Computed values

Compound, Space group, System, Functional, Remark, Result, measured
Sr₂Ir₄InSb₃, No. 21, "Sb-site Ga (GaSb) (4-fold site), 1 of 9 replaced", PET-MAD-S 1.6 (machine-learned potential), -, substitution energy 0.15 eV, -
KLiMnCl₆ (112̄0), No. 149, 9.3 Å thick film, r²SCAN+rVV10, doubtful: it includes the strain energy of another functional's geometry, surface energy 0.38 J/m2, -
Zr₂Pt₂GaSb, No. 122, -, TASK, doubtful, electron effective mass 0.97 m_e, -
Au₄Cu₅Zn, No. 12, -, PET-OMAD-S (machine-learned potential), -, bulk modulus 150 GPa, -
Ba₂Nb₂O₇, No. 4, "Ba-site Sc (ScBa) (12-fold site), 1 of 8 replaced", HSE06, doubtful, net spin moment of the cell 0.000 μB; largest spin moment on one atom 0.000 μB, -
Ba₂In₃Bi₂ (100), No. 12, 17.3 Å thick film, HSE06, -, work function 3.46 eV, -
SrLa₄Se₅ (001), No. 139, 15.1 Å thick film, HSE06, -, density of states within about 0.2 eV of the Fermi level 0.333 states/eV per atom, -
KIO₃, No. 161, "K-site Ba (BaK), 1 of 8 replaced", rev-vdW-DF2, -, calculated widest gap near the Fermi level 1.377 eV; calculated gap between filled and empty levels 0.000 eV, "undoped KIO3 (P1): optical gap = 4.02 eV (single crystal, 298 K, optical absorption edge)"
Fr₃KCl₄, No. 65, -, PBEsol, doubtful, hole mass (harmonic mean over directions) 1.250 m_e, -
Ca₆AuZn₅, No. 12, "Zn-site Al (AlZn) (next to 8 Ca), 1 of 15 replaced", r2SCAN, -, substitution energy -0.01 eV, -
SrRhIrGe₂, No. 119, -, PBEsol, -, density of states within about 0.4 eV of the Fermi level 0.318 states/eV per atom, -
GeSi3C, R3m, "Ga substituting for Si (site 3 of 6), 1 in 18", LDA, doubtful: it includes the strain energy of another functional's geometry, substitution energy 0.65 eV, -
YbPt₃ (111), No. 221, 9.3 Å thick film, HSE06, doubtful: it includes the strain energy of another functional's geometry, surface energy 1.27 J/m2, -
Mg2IrAl3, P63/mmc, "(10-10) surface, 9.1 Å film", HSE06, -, density of states within about 0.2 eV of the Fermi level 0.339 states/eV per atom, -
Ru₄GeSi₃, No. 123, "Ge-site Ga (GaGe), 1 of 4 replaced", HSE06, doubtful, substitution energy -0.55 eV, -
BaZrF₆, No. 67, "F-site Cl (ClF) (3-fold site), 1 of 24 replaced", ωB97X, -, calculated widest gap near the Fermi level 12.23 eV; calculated gap between filled and empty levels 12.23 eV, -
Mn2NiAl3, P4/mmm, "(110) surface, 5.9 Å film", PBEsol, doubtful, spin polarisation near the Fermi level -21.94 %, -
Fe₃Co₂Pt (101̄0), No. 164, 14.0 Å thick film, r2SCAN, -, magnetic moment 2.27 μB/atom, -
Mg₂Pt₆B, No. 225, "neutral Mg-site vacancy (VMg), 36-atom supercell", HSE06, -, density of states within about 0.4 eV of the Fermi level 0.462 states/eV per atom, -
La₂AsSe (001), No. 141, 6.1 Å thick film, r2SCAN, -, mean distance to the nearest neighbour 3.011 Å; distance between the film's outermost nuclei 3.302 Å; shortest distance between two atoms 2.984 Å, -
SrGaAlS₄, No. 125, "Al-site Hg (HgAl), 1 of 4 replaced", r²SCAN+rVV10, -, net spin moment of the cell 1 μB; largest spin moment on one atom 0.134 μB, -
Pt3GeBi5, P31m, "(10-10) surface, 5.7 Å film", PBEsol, -, work function 4.11 eV, -
Rb2Ba3Cu2Sb2S10, C2/m, "neutral Sb-on-S antisite (next to 1 Cu and 1 S), 38-atom cell", HSEsol, doubtful, calculated widest gap near the Fermi level 0.759 eV, -
Mg₆VFeO₈, No. 123, "neutral O-site vacancy (v_O) (next to 2 Fe and 4 Mg), 32-atom supercell, referenced to the pure elements", PBEsol, -, formation energy 5.27 eV, -